Computed values

Within HSE06, the (100) surface of MgCd3Te4 [Amm2] (ending in Cd2Te2 over MgCdTe2, from the bulk band edges) is found to have an ionization potential of 5.92 eV. The (01-12) surface of CaCrF6 [R-3] (ending in F over 2 F, from the bulk band edges) was studied in r²SCAN+U, where its ionization potential equals 8.55 eV. a BaPd2O3(110) slab [I4_1/amd] (outermost layer a half-occupied layer of Pd, subsurface BaO3, from the bulk band edges) was studied in HSE06, where its ionization potential equals 5.60 eV. a V3AsTe3(10-10) slab [P6_3/m] (outermost layer Te, subsurface V, from the bulk band edges) was studied in r2SCAN, where its ionization potential equals 5.43 eV. Within HSE06, a Mo2NCl7(10-1) slab [P-1] (outermost layer a half-occupied layer of N, subsurface 2 Cl, 2 Cl, MoCl2, Mo, 2 Cl, Mo, MoCl2, 2 Cl, 2 Cl, 2 N, 2 Cl, 2 Cl, MoCl2 and Mo, from the bulk band edges) is found to have an ionization potential of 7.48 eV. Within HSE06, the (0001) surface of ilmenite-type CuVO3 [R-3] (ending in Cu over 3 O, from the bulk band edges) is found to have an ionization potential of 5.46 eV. Within r2SCAN, a NaLiCO3(001) slab [P1] (outermost layer Na, subsurface O, from the bulk band edges) is found to have an ionization potential of 4.94 eV. Within HSE06, an Ag2HgSiS4(110) slab [I-42m] (outermost layer a half-occupied layer of Ag, subsurface S, from the bulk band edges) is found to have an ionization potential of 6.80 eV. The (0001) surface of LaMg2ZnP3 [P63/mmc] (ending in half a plane of ZnP over Mg, from the bulk band edges) was studied in HSE06, where its ionization potential equals 4.42 eV. The (110) surface of BiInO3 [Pna21] (ending in half a plane of Bi over half a plane of O, half a plane of Bi and 2 O, from the bulk band edges) was studied in r2SCAN, where its ionization potential equals 5.65 eV. a Sr2ZnBiP(100) slab [P2_1/m] (outermost layer P, subsurface Sr, from the bulk band edges) was studied in r²SCAN+rVV10, where its ionization potential equals 3.24 eV. Within r2SCAN, a Ba3Si6O9N4(10-10) slab [P3] (outermost layer O, subsurface SiO, from the bulk band edges) is found to have an ionization potential of 6.19 eV.